Computed values

orthorhombic CaMgCd (space group Pnma) was studied in DFT-r2SCAN, where its ρ_calc equals 3.61 g/cc, its E_hull (compound itself excluded from the hull) equals 11 meV per atom, its cohesive energy (E_coh) equals 1.89 eV per atom and its density of states at the Fermi level equals 0.58 per eV per atom.
thallium fluoride-I was studied in DFT-r2SCAN, where its ρ_calc equals 8.60 g/cc, its E_hull (compound itself excluded from the hull) equals -220 meV per atom and its cohesive energy (E_coh) equals 3.36 eV per atom. Experimentally, TlF (Pbcm) has a cohesive energy of 582 kJ/mol (heats of formation). Experimentally, TlF (orthorhombic, Pbcm) has a density of 8.36 g/cm³.
Li2Zn3Mo4N8 (space group R-3m) was studied in DFT-PBEsol, where its ρ_calc equals 7.35 g/cc.
Within DFT-r2SCAN, tetragonal Pt4Zn3Ge5 (space group P-4m2) is found to have a ρ_calc of 10.51 g/cc, an E_hull (compound itself excluded from the hull) of 57 meV per atom, a cohesive energy (E_coh) of 4.23 eV per atom and a density of states at the Fermi level of 0.39 per eV per atom.
Within optB86b-vdW, rhombohedral CsNa2Ag3P2 (space group R-3m) is found to have a ρ_calc of 4.82 g/cc and an E_hull (compound itself excluded from the hull) of 19 meV per atom.
Within DFT-r2SCAN, trigonal Pd2PtTl3 (space group P-3m1) is found to have a ρ_calc of 14.64 g/cc, an E_hull (compound itself excluded from the hull) of 141 meV per atom, a cohesive energy (E_coh) of 3.44 eV per atom and a density of states at the Fermi level of 0.29 per eV per atom.
Within DFT-r2SCAN, monoclinic NaScAs2O7 (space group C2) is found to have a ρ_calc of 3.81 g/cc, an E_hull (compound itself excluded from the hull) of -23 meV per atom and a cohesive energy (E_coh) of 4.91 eV per atom.
orthorhombic BiCdO2I (space group Cmcm) was studied in r²SCAN+D4, where its ρ_calc equals 7.66 g/cc.
SrAuSiH (space group P3m1) was studied in DFT-r2SCAN, where its ρ_calc equals 7.14 g/cc, its E_hull (compound itself excluded from the hull) equals -16 meV per atom and its density of states at the Fermi level equals 0.34 per eV per atom.
Within r²SCAN+rVV10, rhombohedral BaAg4Te3 (space group R-3m) is found to have a ρ_calc of 6.96 g/cc and a cohesive energy (E_coh) of 3.36 eV per atom.
Th2NiC2 (space group I4/mmm) was studied in DFT-r2SCAN, where its ρ_calc equals 10.39 g/cc, its E_hull (compound itself excluded from the hull) equals -56 meV per atom, its cohesive energy (E_coh) equals 6.82 eV per atom and its density of states at the Fermi level equals 0.26 per eV per atom.
Within r²SCAN+U, rhombohedral Li3CrF6 (space group R3) is found to have a ρ_calc of 3.20 g/cc and an E_hull (compound itself excluded from the hull) of -11 meV per atom.
monoclinic Pb4SeBr6 (space group Cm) was studied in r²SCAN+rVV10, where its ρ_calc equals 6.82 g/cc and its cohesive energy (E_coh) equals 3.14 eV per atom. In the lab, Pb4SeBr6 (orthorhombic, Imm2) shows a density of 6.886 g/cm³ (X-ray density).
tetragonal indium vanadate (space group I41/a) was studied in DFT-r2SCAN, where its ρ_calc equals 5.81 g/cc, its E_hull (compound itself excluded from the hull) equals 47 meV per atom and its cohesive energy (E_coh) equals 5.31 eV per atom. As measured, InVO4 (phase not stated) has a density of 4.61 g/cm³ (crystalline phase).
Within r²SCAN+rVV10, monoclinic Ca2ReO5(CN) (space group Pm) is found to have a ρ_calc of 3.88 g/cc and a cohesive energy (E_coh) of 5.83 eV per atom.
orthorhombic K2MgTe2 (space group Ibam) was studied in r²SCAN+rVV10, where its ρ_calc equals 3.22 g/cc, its E_hull (compound itself excluded from the hull) equals -24 meV per atom and its cohesive energy (E_coh) equals 2.97 eV per atom.
rhombohedral TiV2B4C (space group R-3m) was studied in DFT-r2SCAN, where its ρ_calc equals 5.09 g/cc, its E_hull (compound itself excluded from the hull) equals 67 meV per atom, its cohesive energy (E_coh) equals 6.61 eV per atom and its density of states at the Fermi level equals 0.50 per eV per atom.
Within r²SCAN+rVV10, trigonal thorium nitride fluoride (space group P-3m1) is found to have a ρ_calc of 9.21 g/cc, an E_hull (compound itself excluded from the hull) of 64 meV per atom and a cohesive energy (E_coh) of 7.13 eV per atom.
tetragonal HgZn3Te4 (space group I-42m) was studied in r²SCAN+rVV10, where its ρ_calc equals 6.36 g/cc, its E_hull (compound itself excluded from the hull) equals 5 meV per atom and its cohesive energy (E_coh) equals 2.41 eV per atom.
Within DFT-r2SCAN, monoclinic Li4BN2(N3) (space group P2/m) is found to have a ρ_calc of 1.62 g/cc, an E_hull (compound itself excluded from the hull) of 63 meV per atom and a cohesive energy (E_coh) of 4.24 eV per atom.
Within DFT-PBEsol, orthorhombic WNiIr2 (space group Cmcm) is found to have a ρ_calc of 19.29 g/cc and a density of states at the Fermi level of 0.96 per eV per atom.
hexagonal Cs3AgPb9 (space group P-62m) was studied in DFT-r2SCAN, where its ρ_calc equals 6.84 g/cc, its E_hull (compound itself excluded from the hull) equals 77 meV per atom, its cohesive energy (E_coh) equals 2.50 eV per atom and its density of states at the Fermi level equals 0.15 per eV per atom.
hexagonal Sr10V6O25 (space group P-6) was studied in DFT-r2SCAN, where its ρ_calc equals 4.02 g/cc, its E_hull (compound itself excluded from the hull) equals 13 meV per atom and its cohesive energy (E_coh) equals 5.96 eV per atom.
Within DFT-r2SCAN, Li4H (space group R-3m) is found to have a ρ_calc of 0.63 g/cc, an E_hull (compound itself excluded from the hull) of 42 meV per atom, a cohesive energy (E_coh) of 1.87 eV per atom and a density of states at the Fermi level of 0.26 per eV per atom.